First-principles data

Q: What does PBEsol give for a neutral As vacancy (site 2 of 6) in Ga4PAs3 (P3m1) (48-atom cell)?
A: The calculated gap between filled and empty levels is 0.000 eV.

Task: estimate the HSE06 result for a gadolinium-on-tungsten substitution in rhombohedral Ba3 O9 W2 (R-3c) (1 out of 4).
Answer: calculated gap between filled and empty levels 2.428 eV, net spin moment of the cell 4 μB and largest spin moment on one atom 6.863 μB